Simulation summary

PET-OMat-S (machine-learned potential) run on Y2FePt3Si4 (space group C222), indium replacing silicon (site 1 of 3), 1 in 12 finished: substitution energy = 1.3 eV
hybrid DFT (HSE06) run on TiIrAu, thin (100)-oriented layer, about 13 Å thick (on the ordered crystal's own axes) finished: electron work function = 4.7 eV
SOGGA run on CuGeNO(010) (space group Pmc21), 13.5 Å film finished: ionisation energy = 5.4 eV
SevenNet-l3i5 (machine-learned potential) run on ZnTiF6 (space group Fm-3m), neutral Zn vacancy, 32-atom cell, from the pure elements finished: formation energy E_f = 8.3 eV
DFT (r2SCAN) run on Au2Cu3InSn6 (space group P-3m1), neutral copper on the tin site (site 1 of 3), 36-atom cell finished: average nearest-neighbor outward relaxation at the defect site = -0.194 Å, maximum host-atom displacement Δr_max = 0.512 Å
r2SCAN+D3(BJ) run on ordered Hf0.5Zr0.5NbS4 (space group C2/m) finished: length of lattice vector a = 24.20 Å, unit-cell parameter b = 3.513 Å, length of lattice vector c = 6.095 Å
DFT (r2SCAN) run on ordered Hf1.5Zr0.5BiP(11-20) (space group P3m1), 5.7 Å film (remark: doubtful) finished: electron work function = 4.1 eV
DFT (LDA) run on ScTiCu4GaAl (space group P4/mmm), germanium replacing aluminum, 1 in 4 (remark: doubtful: it includes the strain energy of another functional's geometry) finished: substitution energy = 0.7 eV
DFT (PBEsol) run on Zn2AlNO2(100) (space group Cmc21), 14.2 Å film finished: γ_surf = 0.9 J m⁻²
hybrid DFT (HSE06) run on WMo10 (space group C2/m) finished: calculated energy band gap = 0.0 eV
DFT (r2SCAN) run on Ag4BiSb (space group F-43m), neutral silver on the antimony site, 48-atom cell finished: density of states within about 0.4 eV of the Fermi energy = 0.387 states/eV per atom
DFT (PBEsol) run on Sc3CoCu2(010) (space group Cmmm), 13.4 Å film finished: density of states within about 0.2 eV of the Fermi energy = 0.717 states/eV per atom, spin polarisation of the electronic states near the Fermi level = 1.15 %
r2SCAN+D3(BJ) run on InGaS2 (space group P63mc) finished: volume = 24 Å3/atom
r2SCAN+rVV10 run on Ti5Si(100) (space group Cmmm), 3.9 Å film finished: electron work function = 3.8 eV
hybrid DFT (HSE06) run on Ga7P3As4 (space group R3m) finished: calculated widest gap in the density of states around EF = 1.725 eV, calculated E_LUMO − E_HOMO = 1.725 eV
r2SCAN+SOC run on W4Pt5Cu(101) (space group P4/mmm), 10.8 Å film finished: electron work function = 4.8 eV
r2SCAN+SOC run on ordered Sr0.375Ca0.625 (space group R-3m) finished: density of states within about 0.2 eV of the Fermi energy = 1.140 states/eV per atom
BLYP run on Sr2P2O7 (space group C2/m), tin replacing phosphorus, 25% Sn finished: net spin magnetic moment per cell = 1 μ_B, maximum atom-resolved spin moment = 0.174 μ_B
HISS run on HfTiAg10 (space group I4/mmm) finished: volume = 18 Å3/atom
DFT (r2SCAN) run on Sc5InAl2 (space group I4/mcm), lutetium replacing scandium (6-fold site), 1 in 20 finished: length of lattice vector a = 7.623 Å, length of lattice vector c = 12.29 Å, ⟨d⟩ from the doped site to its 6 NNs = 3.041 Å, atomic volume change ΔΩ/Ω0 = 0.751 %
MS0 run on Ti2InS (space group R3m) finished: density of states within about 0.4 eV of the Fermi energy = 0.707 states/eV per atom
HSEsol run on alpha′-Ag3In (space group Pm-3m), nickel replacing silver, 8.33% Ni finished: density of states within about 0.4 eV of the Fermi energy = 0.270 states/eV per atom
DFT (r2SCAN) run on angelellite (Fe4As2O11) (space group P-1), neutral O vacancy (site 2 of 6), 34-atom cell, from the pure elements (remark: not the ground state) finished: formation energy E_f = 2.5 eV
hybrid DFT (HSE06) run on In6TiGa11Sb18 (space group P1) finished: length of lattice vector a = 9.924 Å, unit-cell parameter b = 9.926 Å, length of lattice vector c = 12.62 Å